Calculated properties

Within r2SCAN-D4//ωB97X-D3(BJ), the gas-phase dissociative electron attachment e⁻ + SiMe3Et → SiMe3⁻ + C2H5 (remark: not checked against measurements) is found to have a reaction threshold energy from thermochemistry at 0 K of 2.72 eV.

Within B2GP-PLYP-D3(BJ)//ωB97X-D3(BJ), the gas-phase dissociative ionization e⁻ + PH2(iPr) → PH(iPr) + H⁺ + 2 e⁻ (remark: not checked against measurements) is found to have a reaction threshold energy from thermochemistry at 0 K of 16.91 eV.

the gas-phase dissociative ionization e⁻ + TaCl3(OEt) → TaCl2(OEt) + Cl⁺ + 2 e⁻ was studied in ωB97M-V//ωB97X-D3(BJ) (remark: not checked against measurements; spin-contaminated), where its reaction threshold energy from thermochemistry at 0 K equals 17.21 eV.

Within ωB97M-V//ωB97X-D3(BJ), the gas-phase dissociative ionization e⁻ + GaH(OiPr) → GaH + OiPr⁺ (rearranged) + 2 e⁻ (remark: not checked against measurements) is found to have a reaction threshold energy from thermochemistry at 0 K of 7.85 eV.

the gas-phase dissociative electron attachment e⁻ + SeBr(NH2) → SeBr + NH2⁻ was studied in ωB97M-V//ωB97X-D3(BJ) (remark: not checked against measurements), where its reaction threshold energy from thermochemistry at 0 K equals 1.84 eV.

the gas-phase dissociative ionization e⁻ + Si2H5(NiPr2) → SiH3SiHN(CH(CH3)2)2 + H⁺ + 2 e⁻ (parent molecule: (diisopropylamino)disilane) was studied in CCSD(T)//ωB97X-D3(BJ) (remark: not checked against measurements), where its reaction threshold energy from thermochemistry at 0 K equals 17.23 eV.

the gas-phase dissociative ionization e⁻ + AlMe(iBu) → AlMe + iBu⁺ (rearranged) + 2 e⁻ was studied in ωB97M-V//ωB97X-D3(BJ) (remark: not checked against measurements), where its reaction threshold energy from thermochemistry at 0 K equals 7.94 eV.

the gas-phase dissociative electron attachment e⁻ + RhCp(CO)(PF3) → RhCp(CO)⁻ + PF3 was studied in PBE0-D3(BJ)//ωB97X-D3(BJ) (remark: not checked against measurements), where its reaction threshold energy from thermochemistry at 0 K equals 0.94 eV.